Crystal, Case, Functional, Remark, Enthalpy of mixing from the two-dimensional end members WTe₂ and WS₂ of the same structure type [meV/atom]
W₃TeS₅, two-dimensional crystal, Stillinger-Weber (force field), doubtful: the cell and its end members may not have kept one structure, 30.39